Simulation summary

| compound | symmetry | case | functional | result |
|---|---|---|---|---|
| KBrCl<sub>2</sub> | R-3m | on the lattice of RbBrCl2 | LDA | lowest optical phonon at the zone centre (negative if imaginary) 57.75 cm⁻¹; mean electronic relative permittivity 3.609; long-wavelength refractive index (mean over directions) 1.900; birefringence (extraordinary less ordinary index) 0.640 |
| TaSbO<sub>5</sub> | P4/n | - | DD-r2SCANH+SOC | calculated band gap 5.0 eV |